Calculated properties

## Sc₃IBr₇ (No. 8)
DFT-HSE06 results
calculated band gap: 0.00 eV

## Ti3TaIr12 (P4/mmm)
DFT-r2SCAN results
states at the Fermi level: 0.55 per eV per atom

## Ba₃Ag₂Ga₂ intermetallic (No. 12)
DFT-r2SCAN results
interband ε2 (3 eV): 8.5
interband ε2 (5 eV): 4.2

## SrSn₄Se₆ (strontium tin selenide) (No. 1)
r2SCAN+rVV10 shifted to the HSE06 gap results
refractive index at long wavelengths: 3.12
electronic permittivity: 9.73
refractive index at 589 nm: 4.01
birefringence at long wavelengths: 0.253
birefringence at 589 nm: 0.992
onset of direct absorption at 1 per μm: 1.67 eV

## Hf₂FeCo₃ intermetallic (No. 166)
DFT-r2SCAN results
log moment slope with log volume: 1.37
hydrostatic bulk modulus: 173 GPa

## Zn₃Sb₂ (trizinc diantimonide) (No. 12)
r2SCAN+rVV10 results
energy of formation: -0.02 eV/atom
experimental value: Zn3Sb2 (phase not stated): formation enthalpy -30.5 kJ/mol (298 K)

## CaLa₃Pt₈ intermetallic (No. 160)
DFT-r2SCAN results
unscreened plasma energy of free electrons: 3.29 eV
lowest plasmon: 12.06 eV
plasmonic quality −ε1/ε2 at 633 nm: 0.19
sunlight absorbed by an opaque piece: 41 %
daylight through a 10 nm film: 24 %
width of hyperbolic range: 0.00 eV

## Fe2IrCl8 (Cm)
r2SCAN+U+rVV10 results
electrons per atom (filled shells, Fe 3d): 6.0
band centre from the valence band top (filled shells, Fe 3d): -4.90 eV
electrons per atom (filled shells, Ir 5d): 7.4
band centre from the valence band top (filled shells, Ir 5d): -2.49 eV
electrons per atom (filled shells, Cl 3p): 5.4
band centre from the valence band top (filled shells, Cl 3p): -3.09 eV

## SrDySi₄N₇ (No. 186)
DFT-r2SCAN results
electron density of states mass: 0.47 m_e
effective density of conduction states at 300 K: 8.2e+18 per cm³
distance to the next conduction band: 0.19 eV
hole mass: 1.9 m_e
hole density of states mass: 5.0 m_e
effective density of valence states at 300 K: 2.8e+20 per cm³

## Sr₂NiN₂ (strontium nickel nitride) (No. 139)
DFT-r2SCAN results
electron mass (in the ab plane): 6.3 m_e
electron mass (along c): 3.8 m_e

## Y₆C₃S₂ (No. 12)
DFT-r2SCAN results
states at the Fermi level per eV per atom of its element (Y 4d): 0.46
states at the Fermi level per eV per atom of its element (C 2p): 0.044
states at the Fermi level per eV per atom of its element (S 3p): 0.027

## Lu₂Co(SO₄)₂(TeO₃)₂ (No. 2)
r2SCAN+U results
hole mass (at 10° from a): 4.3 m_e
hole mass (at 14° from c): 19 m_e

## Ba₂ZnSnN (barium zinc tin nitride) (No. 11)
r2SCAN+rVV10 results
site moments (Sn): 0.07 μB
site moments (N): 0.03 μB

## Y₂Ag₃GeTe₆ (No. 12)
r2SCAN+rVV10 results
electrons per atom (filled shells, Ag 4d): 9.9
band centre from the Fermi level (filled shells, Ag 4d): -4.00 eV
electrons per atom (filled shells, Y 4d): 1.9
electrons per atom (filled shells, Ge 4s): 1.8
band centre from the Fermi level (filled shells, Ge 4s): -7.37 eV
electrons per atom (filled shells, Ge 4p): 2.1

## CoNiCuGe (cobalt nickel copper germanide) (No. 216)
DFT-r2SCAN results
electrons per atom (filled shells, Co 3d): 7.9
band centre from the Fermi level (filled shells, Co 3d): -2.33 eV
electrons per atom (filled shells, Ni 3d): 8.9
band centre from the Fermi level (filled shells, Ni 3d): -2.13 eV
electrons per atom (filled shells, Cu 3d): 9.7
band centre from the Fermi level (filled shells, Cu 3d): -3.23 eV

## Ba₂SrWO₆ (barium strontium tungsten oxide) (No. 225)
DFT-r2SCAN results
nearest neighbours (W–O): 1.92 Å
nearest neighbours (Sr–O): 2.38 Å
nearest neighbours (Ba–O): 3.05 Å